Relaxed structures from a DFT study of a Si vacancy near the interface of Al2O3 on Si(001)

They can include metastable forms and reference structures, such as a clean host or a free molecule. Learned potentials proposed many of the starting structures, and made any amorphous part.

A periodic cell (Al54H4O93Si103, charge -4), relaxed in r2SCAN:
254
Lattice="10.8885 0 0 0 10.8885 0 0.0498 0.3116 31.9149" pbc="T T T"
O 9.73 1.658 0.003
H 2.885 2.049 0.093
O 3.982 6.983 0.125
O 1.268 4.021 0.212
Si 5.954 10.384 0.518
Si 8.317 2.562 0.605
Si 5.047 5.815 0.588
Si 7.672 8.705 0.646
Si 0.091 5.106 0.744
Si 10.678 0.42 0.797
Si 2.99 8.138 0.76
Si 2.273 2.998 1.081
Si 6.849 1.27 1.865
Si 1.327 6.849 1.877
Si 6.748 6.926 1.865
Si 9.444 9.647 1.876
Si 4.017 4.236 2.029
Si 4.252 9.631 2.002
Si 9.482 3.908 2.171
Si 1.054 1.494 2.448
Si 5.507 2.796 3.178
Si 8.168 5.564 3.174
Si 0.015 8.29 3.192
Si 2.792 0.115 3.262
Si 8.351 0.251 3.373
Si 2.643 5.557 3.41
Si 5.545 8.287 3.398
Si 10.049 1.972 4.09
Si 4.138 1.506 4.62
Si 1.216 4.059 4.585
Si 6.841 4.213 4.566
Si 9.553 6.925 4.58
Si 1.414 9.639 4.596
Si 4.095 6.933 4.672
Si 6.954 9.699 4.665
Si 0.067 0.299 5.771
Si 8.388 2.897 5.768
Si 5.543 0.166 5.977
Si 2.765 2.908 5.955
Si 0.084 5.593 5.955
Si 5.498 5.57 5.963
Si 2.772 8.32 6.002
Si 8.273 8.315 6.003
Si 6.984 1.564 7.238
Si 9.667 9.773 7.237
Si 1.437 1.491 7.297
Si 4.155 4.221 7.326
Si 9.582 4.253 7.3
Si 6.877 6.941 7.329
Si 1.416 6.966 7.35
Si 4.154 9.692 7.337
Si 8.283 0.175 8.648
Si 5.576 2.89 8.639
Si 2.791 0.16 8.696
Si 0.067 2.871 8.655
Si 2.804 5.592 8.687
Si 8.251 5.602 8.694
Si 5.518 8.316 8.688
Si 0.084 8.398 8.657
Si 4.191 1.532 9.999
Si 1.428 4.232 10.029
Si 9.607 7.029 10.013
Si 6.917 9.691 10.016
Si 9.612 1.525 10.075
Si 6.893 4.241 10.056
Si 4.166 6.947 10.067
Si 1.431 9.699 10.086
Si 5.57 0.194 11.348
Si 0.079 5.644 11.345
Si 2.79 2.854 11.359
Si 8.215 2.869 11.432
Si 5.574 5.62 11.431
Si 2.789 8.302 11.412
Si 8.254 8.342 11.421
Si 0.074 0.167 11.468
Si 4.193 4.187 12.686
Si 9.573 4.317 12.696
Si 4.224 9.697 12.658
Si 1.451 1.541 12.816
Si 6.866 1.5 12.841
Si 1.412 6.945 12.787
Si 6.947 6.98 12.847
Si 9.563 9.702 12.85
Si 10.894 2.972 14.024
Si 2.849 5.528 13.989
Si 2.898 11.005 14.035
Si 5.566 8.429 14.079
Si 5.482 2.865 14.161
Si 8.307 5.596 14.212
Si 0.029 8.293 14.156
Si 8.189 0.181 14.278
Si 4.186 6.978 15.248
Si 1.479 4.2 15.36
Si 1.495 9.676 15.356
Si 9.542 1.704 15.516
Si 6.869 4.206 15.523
Si 4.127 1.48 15.552
Si 9.628 6.965 15.682
Si 6.797 9.697 15.703
Si 0.512 0.619 16.373
Si 2.176 2.286 16.511
Si 5.733 5.921 16.618
Si 2.707 8.133 16.594
Si 0.555 5.832 16.719
Si 5.63 0.443 17.04
Si 7.988 2.742 17.013
Si 7.988 8.107 17.014
O 1.617 7.023 17.213
O 6.866 6.916 17.352
O 6.997 1.399 17.525
H 4.934 5.372 17.735
H 0.171 0.31 17.807
O 3.603 8.731 17.801
O 2.203 2.392 18.204
O 0.434 5.072 18.194
O 8.515 8.755 18.414
O 8.307 3.339 18.477
O 5.239 0.379 18.727
Al 1.618 0.861 19.187
Al 1.085 3.633 19.177
O 1.506 10.033 19.32
Al 7.03 0.899 19.372
Al 3.72 8.287 19.449
O 8.794 0.612 19.609
O 2.517 4.688 19.58
O 5.42 7.62 19.638
O 0.367 2.064 19.68
Al 1.165 6.059 19.697
O 5.444 4.691 19.842
O 7.935 5.61 19.866
Al 8.655 9.646 19.928
Al 6.273 6.163 20.011
O 2.254 7.48 20.03
Al 7.646 3.772 20.114
O 10.698 7.215 20.098
O 6.6 2.292 20.325
Al 4.446 0.23 20.374
Al 0.864 8.78 20.363
O 6.928 10.187 20.362
O 2.896 1.065 20.463
Al 9.854 1.608 20.609
Al 3.914 4.426 20.556
O 0.301 4.686 20.562
Al 9.13 6.637 20.695
O 4.285 9.426 20.696
O 10.168 9.62 20.829
Al 6.019 8.739 20.964
O 8.082 8.101 21.098
O 9.084 3.138 21.164
O 4.136 3.036 21.625
O 6.131 6.581 21.794
O 5.22 0.737 21.917
Al 2.812 1.891 22.023
O 3.42 5.487 22.006
O 10.606 0.935 22.052
Al 5.858 2.498 22.055
O 6.941 4.044 22.075
Al 10.44 4.435 22.116
O 1.377 9.201 22.137
O 9.094 5.696 22.234
O 1.53 3.106 22.375
Al 10.647 10.035 22.525
Al 4.67 6.455 22.746
O 6.206 9.126 22.743
O 7.372 1.661 22.918
Al 8.214 8.43 22.893
Al 6.668 10.924 22.888
Al 8.334 3.113 22.97
Al 2.178 4.638 22.964
O 0.725 5.597 23.066
Al 7.232 5.568 23.097
O 10 8.29 23.203
O 2.181 0.893 23.325
O 3.981 7.944 23.273
O 8.35 10.204 23.257
O 10.08 3.179 23.442
Al 2.426 8.75 23.428
Al 0.445 1.827 23.493
O 5.29 2.728 23.972
O 5.488 5.565 24.001
Al 10.905 6.973 23.966
O 7.657 7.14 23.972
O 7.967 4.343 24.323
Al 4.984 9.171 24.276
O 10.759 10.802 24.255
O 2.982 4.13 24.432
O 5.733 10.823 24.495
O 1.463 7.831 24.604
Al 4.743 4.2 24.709
O 3.203 9.758 24.719
Al 9.136 10.479 24.842
Al 2.138 0.441 25.088
Al 5.077 1.418 25.092
O 1.044 2.062 25.282
O 10.256 6.146 25.385
Al 8.882 5.039 25.622
O 5.708 8.273 25.648
O 3.446 1.569 25.7
Al 7.402 7.665 25.664
O 8.544 9.044 25.702
Al 2.311 3.161 25.867
O 8.539 0.613 26.171
Al 1.986 8.434 26.233
O 4.482 4.338 26.486
O 7.734 6.085 26.47
O 1.445 10.221 26.466
O 5.876 2.017 26.566
O 1.838 4.919 26.563
O 9.887 4.21 26.848
O 3.462 7.428 26.773
Al 0.273 5.737 26.962
Al 3.384 5.692 27.08
Al 7.359 1.378 27.187
O 0.781 7.523 27.218
Al 5.188 8.1 27.424
Al 8.216 9.754 27.364
O 2.725 2.893 27.74
Al 4.716 2.854 27.686
O 7.254 8.273 27.675
Al 0.428 10.845 27.812
O 9.922 9.723 27.937
Al 9.698 2.96 28.05
O 7.975 2.649 28.183
Al 7.621 6.575 28.206
O 7.044 10.885 28.209
O 5.654 6.539 28.285
O 4.685 9.439 28.342
O 10.644 1.509 28.364
Al 10.613 8.143 28.515
O 9.428 6.883 28.603
O 0.521 5.251 28.733
O 4.423 1.354 28.772
O 5.599 3.774 28.943
Al 1.903 4.2 28.918
O 3.319 5.277 28.854
Al 2.694 1.549 28.987
O 1.822 10.931 28.981
Al 5.443 10.748 29.138
O 7.957 5.201 29.31
Al 5.002 5.392 29.45
Al 7.272 3.616 29.558
O 9.934 3.512 29.712
Al 9.808 5.391 29.722
O 1.672 2.717 29.919
O 0.498 8.67 29.9
Al 10.873 2.117 30.336
Al 1.4 9.966 30.465
O 5.674 10.892 30.84
O 0.494 0.494 31.133
O 7.546 3.087 31.137
O 5.513 5.492 31.062
H 8.112 8.645 31.156
O 10.22 5.868 31.324
O 2.637 9.476 31.487

A periodic cell (Al54H4O93Si103, charge -4), relaxed in r2SCAN:
254
Lattice="10.8885 0 0 0 10.8885 0 0.0498 0.3116 31.9149" pbc="T T T"
O 4.127 7.082 0.147
Si 8.341 2.726 0.404
Si 6.026 10.409 0.519
Si 2.738 3.18 0.605
Si 5.213 5.92 0.589
Si 10.729 0.461 0.681
Si 3.087 8.225 0.716
Si 7.783 8.771 0.678
Si 0.307 5.029 0.776
Si 6.891 1.371 1.776
Si 1.387 6.947 1.813
Si 1.443 1.679 1.888
Si 6.968 6.92 1.885
Si 9.53 9.746 1.91
Si 4.153 4.374 2.009
Si 4.329 9.681 2.002
Si 10.845 3.408 2.792
Si 5.585 2.867 3.148
Si 8.498 5.476 3.105
Si 2.865 0.245 3.181
Si 0.057 8.346 3.189
Si 8.243 0.258 3.317
Si 2.776 5.743 3.321
Si 5.646 8.306 3.353
Si 9.645 1.815 4.407
Si 1.347 4.34 4.523
Si 6.936 4.329 4.485
Si 1.441 9.771 4.509
Si 4.179 1.61 4.575
Si 9.54 7.016 4.571
Si 4.174 7.058 4.665
Si 6.936 9.742 4.686
Si 0.079 0.335 5.799
Si 2.749 2.966 5.883
Si 8.247 2.984 5.907
Si 5.545 5.635 5.916
Si 0.054 5.704 5.943
Si 5.517 0.236 5.967
Si 2.781 8.439 5.953
Si 8.281 8.392 6.013
Si 1.428 1.591 7.281
Si 6.905 1.605 7.307
Si 4.142 4.306 7.263
Si 9.596 4.325 7.312
Si 6.883 7.005 7.323
Si 1.435 7.052 7.314
Si 4.149 9.764 7.336
Si 9.65 9.835 7.258
Si 5.504 2.959 8.643
Si 0.085 8.451 8.645
Si 2.772 0.23 8.675
Si 8.273 0.239 8.668
Si 0.064 2.939 8.664
Si 2.808 5.67 8.654
Si 8.244 5.669 8.693
Si 5.518 8.374 8.677
Si 4.153 1.589 10.011
Si 1.437 4.302 10.017
Si 6.872 4.299 10.037
Si 9.602 7.088 10.01
Si 6.913 9.736 10.021
Si 9.604 1.588 10.082
Si 4.166 7.005 10.057
Si 1.424 9.758 10.073
Si 5.554 0.244 11.332
Si 0.073 5.699 11.33
Si 2.77 2.91 11.366
Si 8.188 2.928 11.416
Si 5.567 5.673 11.421
Si 2.782 8.354 11.392
Si 8.247 8.387 11.42
Si 0.066 0.216 11.459
Si 4.22 9.739 12.644
Si 4.19 4.234 12.681
Si 9.558 4.368 12.676
Si 6.849 1.547 12.826
Si 1.437 1.586 12.815
Si 1.407 6.994 12.769
Si 6.942 7.018 12.842
Si 9.558 9.746 12.844
Si 2.893 0.156 14.016
Si 10.863 3.011 14.005
Si 2.835 5.57 13.971
Si 0.026 8.329 14.14
Si 5.556 8.464 14.063
Si 5.472 2.904 14.156
Si 8.297 5.626 14.203
Si 8.168 0.219 14.254
Si 4.183 7.007 15.233
Si 1.465 4.227 15.336
Si 1.502 9.703 15.338
Si 4.114 1.513 15.546
Si 9.521 1.73 15.497
Si 6.866 4.229 15.527
Si 9.628 6.991 15.663
Si 6.789 9.729 15.685
Si 0.495 0.638 16.34
Si 2.152 2.31 16.505
Si 5.725 5.947 16.612
Si 2.706 8.154 16.587
Si 0.547 5.844 16.715
Si 5.612 0.459 17.044
Si 7.976 2.747 17.026
Si 7.988 8.135 16.993
O 1.605 7.043 17.167
O 6.86 6.955 17.305
O 6.98 1.407 17.522
H 4.936 5.403 17.741
H 0.165 0.331 17.777
O 3.595 8.722 17.812
O 2.143 2.384 18.195
O 0.438 5.076 18.183
O 8.516 8.762 18.394
O 8.312 3.322 18.491
O 5.218 0.374 18.72
Al 1.582 0.836 19.195
Al 1.022 3.611 19.196
O 1.448 10.011 19.312
Al 7.01 0.872 19.383
Al 3.705 8.24 19.455
O 8.77 0.579 19.61
O 2.452 4.641 19.64
O 0.335 2.028 19.703
Al 1.122 6.025 19.734
O 5.398 7.563 19.667
O 5.366 4.661 19.858
O 7.895 5.562 19.892
Al 8.63 9.608 19.936
O 2.223 7.447 20.014
Al 7.653 3.725 20.148
Al 6.231 6.1 20.082
O 10.662 7.185 20.114
O 6.58 2.266 20.334
O 6.902 10.144 20.338
Al 4.425 0.209 20.382
Al 0.829 8.75 20.368
O 2.871 1.041 20.451
O 0.195 4.661 20.54
Al 9.824 1.557 20.635
Al 3.859 4.38 20.603
Al 9.104 6.579 20.727
O 4.262 9.401 20.679
O 10.136 9.583 20.838
Al 5.994 8.713 20.964
O 8.048 8.053 21.105
O 9.065 3.086 21.19
O 4.099 2.979 21.653
O 6.11 6.513 21.843
O 5.214 0.691 21.922
Al 2.74 1.865 22.018
O 3.386 5.434 22.049
O 10.544 0.877 22.079
Al 5.831 2.459 22.09
O 6.922 3.997 22.103
Al 10.428 4.375 22.138
O 1.342 9.13 22.142
O 9.067 5.641 22.266
O 1.471 3.097 22.356
Al 10.609 9.968 22.543
O 6.177 9.078 22.74
Al 4.647 6.386 22.79
O 7.356 1.61 22.931
Al 8.171 8.364 22.915
Al 6.651 10.874 22.911
Al 8.307 3.068 23.009
Al 2.153 4.586 23.023
O 0.7 5.552 23.07
Al 7.198 5.513 23.15
O 9.963 8.223 23.211
O 2.083 0.852 23.284
O 3.957 7.879 23.276
O 8.324 10.139 23.272
Al 2.396 8.67 23.433
Al 0.391 1.76 23.519
O 10.05 3.128 23.471
O 5.294 2.699 24.001
O 5.461 5.5 24.042
Al 10.867 6.91 23.99
O 7.614 7.094 24.023
Al 4.945 9.122 24.285
O 10.733 10.714 24.269
O 7.946 4.296 24.37
O 2.955 4.03 24.464
O 5.734 10.761 24.508
O 1.439 7.761 24.626
O 3.186 9.73 24.645
Al 4.709 4.15 24.781
Al 9.106 10.409 24.86
Al 2.095 0.345 25.046
Al 5.041 1.354 25.078
O 0.98 1.966 25.304
O 10.231 6.091 25.405
O 3.398 1.453 25.576
Al 8.854 5.019 25.663
Al 7.347 7.623 25.727
O 5.632 8.208 25.679
O 8.512 8.991 25.739
Al 2.26 3.056 25.905
O 8.527 0.568 26.167
Al 1.895 8.3 26.291
O 1.408 10.099 26.449
O 4.464 4.336 26.549
O 7.72 6.048 26.543
O 5.801 1.937 26.58
O 1.772 4.837 26.551
O 9.886 4.213 26.9
O 3.367 7.312 26.879
Al 0.266 5.625 27.023
Al 7.315 1.319 27.154
Al 3.253 5.545 27.215
O 0.664 7.427 27.25
Al 8.194 9.695 27.407
Al 5.092 8.024 27.458
O 2.81 2.717 27.619
Al 4.66 2.793 27.708
O 7.209 8.227 27.692
Al 0.406 10.78 27.776
Al 9.675 2.917 28.025
O 9.905 9.656 28.003
O 7.948 2.639 28.072
O 7.025 10.847 28.214
Al 7.561 6.543 28.285
O 10.576 1.432 28.354
O 5.614 6.505 28.363
O 4.65 9.389 28.372
Al 10.574 8.066 28.596
O 9.303 6.916 28.844
O 4.414 1.308 28.869
Al 2.667 1.567 28.937
O 5.553 3.733 28.948
O 0.48 5.335 28.905
O 1.804 10.921 28.925
O 3.241 5.193 29.036
Al 5.418 10.707 29.155
O 7.906 5.119 29.358
Al 7.226 3.514 29.484
Al 4.978 5.328 29.502
O 9.918 3.465 29.682
Al 1.747 4.493 29.792
Al 9.714 5.348 29.82
O 1.61 2.668 29.917
O 0.628 8.544 29.899
Al 10.815 1.985 30.206
Al 1.466 9.913 30.385
O 5.727 10.796 30.852
O 0.451 0.358 31.046
O 7.476 2.753 30.965
O 5.567 5.498 31.09
H 8.264 8.74 31.197
H 3.653 2.951 31.427
O 2.732 9.548 31.439
O 10.234 5.666 31.475
O 1.738 4.622 31.656
O 9.815 1.931 31.814

A periodic cell (Al54H4O93Si103, charge -4), relaxed in r2SCAN:
254
Lattice="10.8885 0 0 0 10.8885 0 0.0498 0.3116 31.9149" pbc="T T T"
O 4.153 7.087 0.112
Si 6.074 10.398 0.51
Si 2.697 3.167 0.6
Si 5.213 5.913 0.584
Si 10.838 0.435 0.7
Si 8.544 2.588 0.683
Si 0.277 5.139 0.708
Si 3.131 8.255 0.671
Si 7.832 8.761 0.675
Si 6.894 1.34 1.822
Si 1.429 6.987 1.764
Si 1.452 1.682 1.91
Si 6.976 6.907 1.863
Si 9.555 9.758 1.918
Si 4.12 4.375 1.988
Si 4.375 9.669 1.994
Si 10.113 3.73 2.489
Si 2.877 0.233 3.123
Si 5.546 2.867 3.139
Si 8.429 5.472 3.193
Si 0.074 8.341 3.165
Si 2.705 5.697 3.314
Si 8.217 0.192 3.363
Si 5.63 8.246 3.354
Si 9.572 1.836 4.347
Si 1.163 4.269 4.368
Si 6.871 4.287 4.532
Si 1.444 9.784 4.479
Si 4.138 1.595 4.559
Si 4.117 7.02 4.639
Si 9.58 7.015 4.579
Si 6.883 9.692 4.692
Si 0.049 0.359 5.737
Si 2.66 2.986 5.793
Si 8.209 2.946 5.919
Si 5.49 5.632 5.921
Si 0.071 5.667 5.926
Si 2.757 8.432 5.933
Si 5.483 0.226 5.959
Si 8.257 8.363 5.999
Si 1.4 1.594 7.237
Si 4.078 4.276 7.227
Si 9.636 9.832 7.215
Si 6.862 1.587 7.315
Si 9.572 4.316 7.291
Si 1.413 7.047 7.3
Si 6.858 6.986 7.317
Si 4.12 9.752 7.324
Si 2.738 0.23 8.648
Si 8.253 0.22 8.649
Si 0.04 2.93 8.642
Si 5.456 2.949 8.627
Si 2.785 5.66 8.637
Si 0.062 8.452 8.623
Si 8.222 5.652 8.682
Si 5.497 8.367 8.666
Si 4.119 1.578 9.999
Si 1.413 4.293 10.001
Si 6.841 4.286 10.021
Si 4.147 6.993 10.042
Si 9.58 7.083 9.992
Si 6.895 9.725 10.011
Si 9.585 1.576 10.063
Si 1.399 9.756 10.056
Si 5.534 0.238 11.318
Si 0.053 5.693 11.316
Si 2.745 2.905 11.358
Si 8.166 2.916 11.399
Si 5.549 5.665 11.413
Si 2.763 8.35 11.374
Si 8.23 8.378 11.412
Si 0.047 0.211 11.452
Si 4.202 9.731 12.633
Si 4.171 4.226 12.674
Si 9.537 4.359 12.661
Si 6.832 1.54 12.816
Si 1.418 1.581 12.809
Si 1.391 6.988 12.756
Si 6.926 7.011 12.835
Si 9.541 9.738 12.837
Si 2.88 0.153 14.008
Si 10.847 3.01 13.998
Si 2.82 5.568 13.964
Si 10.904 8.325 14.134
Si 5.543 8.461 14.056
Si 8.152 0.216 14.248
Si 5.46 2.899 14.151
Si 8.284 5.62 14.197
Si 4.172 7.002 15.227
Si 1.452 4.225 15.331
Si 1.493 9.7 15.334
Si 4.105 1.507 15.542
Si 9.51 1.725 15.49
Si 6.856 4.223 15.524
Si 9.617 6.986 15.659
Si 6.777 9.726 15.682
Si 0.486 0.635 16.338
Si 2.144 2.308 16.499
Si 5.716 5.944 16.61
Si 2.701 8.153 16.584
Si 0.541 5.845 16.714
Si 5.607 0.46 17.046
Si 7.973 2.744 17.024
Si 7.979 8.132 16.99
O 1.598 7.046 17.166
O 6.851 6.951 17.308
O 6.977 1.405 17.524
H 4.926 5.401 17.739
H 0.154 0.328 17.774
O 3.594 8.717 17.809
O 2.145 2.389 18.191
O 0.443 5.08 18.184
O 8.51 8.762 18.389
O 8.316 3.319 18.489
O 5.217 0.379 18.726
Al 1.587 0.845 19.193
Al 1.024 3.618 19.195
O 1.453 10.02 19.315
Al 7.014 0.874 19.384
Al 3.708 8.244 19.455
O 8.774 0.579 19.611
O 0.337 2.036 19.697
O 2.453 4.643 19.652
Al 1.127 6.03 19.737
O 5.4 7.564 19.677
O 5.364 4.667 19.865
O 7.903 5.557 19.899
Al 8.635 9.603 19.933
O 2.228 7.453 20.02
Al 6.24 6.101 20.087
O 10.67 7.192 20.117
Al 7.67 3.722 20.15
O 6.588 2.27 20.337
O 6.909 10.144 20.342
Al 4.422 0.22 20.386
Al 0.835 8.758 20.371
O 2.869 1.053 20.459
O 0.19 4.67 20.54
Al 9.833 1.553 20.633
Al 3.861 4.385 20.615
Al 9.122 6.565 20.734
O 4.263 9.41 20.677
O 10.139 9.585 20.841
Al 5.991 8.72 20.965
O 8.064 8.047 21.106
O 9.078 3.08 21.198
O 4.102 2.983 21.671
O 6.125 6.513 21.849
O 5.222 0.697 21.923
Al 2.728 1.879 22.025
O 10.572 0.879 22.069
Al 5.839 2.466 22.095
O 6.934 4 22.105
O 3.4 5.44 22.063
O 1.348 9.149 22.148
Al 10.465 4.356 22.151
O 9.089 5.633 22.278
O 1.473 3.122 22.36
Al 10.607 9.978 22.546
O 6.178 9.086 22.739
Al 4.664 6.391 22.797
O 7.367 1.613 22.933
Al 8.192 8.37 22.907
Al 6.657 10.88 22.9
Al 8.32 3.071 23.009
Al 2.176 4.591 23.045
Al 7.216 5.518 23.148
O 0.72 5.552 23.084
O 9.98 8.234 23.222
O 2.091 0.866 23.303
O 3.97 7.886 23.273
O 8.329 10.145 23.262
Al 2.412 8.68 23.426
O 10.06 3.109 23.49
Al 0.377 1.722 23.56
O 5.33 2.716 24.022
Al 10.883 6.914 23.992
O 7.631 7.106 24.015
O 5.48 5.514 24.055
Al 4.962 9.133 24.279
O 10.697 10.768 24.268
O 7.958 4.3 24.369
O 2.986 4.034 24.486
O 5.762 10.771 24.514
O 1.457 7.769 24.619
O 3.211 9.738 24.639
Al 4.741 4.163 24.805
Al 9.075 10.46 24.861
Al 2.157 0.361 25.06
Al 5.101 1.373 25.103
O 1.02 1.957 25.338
O 10.252 6.084 25.41
O 3.452 1.461 25.595
Al 8.863 5.025 25.659
Al 7.351 7.64 25.711
O 5.638 8.216 25.675
O 8.495 9.031 25.734
Al 2.295 3.058 25.924
O 8.535 0.622 26.188
Al 1.919 8.306 26.281
O 1.431 10.107 26.43
O 7.724 6.063 26.517
O 5.853 1.971 26.612
O 4.504 4.351 26.581
O 1.788 4.832 26.565
O 9.861 4.213 26.922
O 3.384 7.312 26.879
Al 0.279 5.63 27.022
Al 7.343 1.336 27.228
Al 3.27 5.549 27.23
O 0.691 7.434 27.235
Al 8.203 9.692 27.413
Al 5.105 8.02 27.455
O 2.86 2.731 27.636
O 7.211 8.23 27.686
Al 0.421 10.806 27.746
Al 4.711 2.811 27.751
O 9.925 9.672 27.982
Al 9.67 2.926 28.065
O 7.035 10.826 28.225
O 7.957 2.581 28.271
Al 7.573 6.548 28.256
O 10.59 1.447 28.352
O 5.626 6.494 28.355
O 4.658 9.374 28.386
Al 10.601 8.084 28.571
O 9.329 6.931 28.78
O 4.443 1.301 28.878
Al 2.696 1.567 28.936
O 0.504 5.347 28.897
O 1.819 10.93 28.901
O 5.602 3.714 29.041
O 3.258 5.192 29.051
Al 5.43 10.692 29.157
O 7.942 5.14 29.313
Al 4.996 5.331 29.513
O 9.968 3.48 29.708
Al 7.277 3.569 29.653
Al 1.757 4.487 29.798
Al 9.732 5.377 29.772
O 1.633 2.664 29.912
O 0.646 8.539 29.888
Al 10.849 1.982 30.204
Al 1.481 9.918 30.359
O 5.798 10.836 30.841
O 0.428 0.345 31.007
O 5.613 5.511 31.087
H 8.297 8.718 31.192
H 3.609 3.091 31.349
O 7.7 3.236 31.274
O 10.152 5.721 31.435
O 2.78 9.565 31.38
O 1.659 4.633 31.665
O 9.862 1.928 31.854
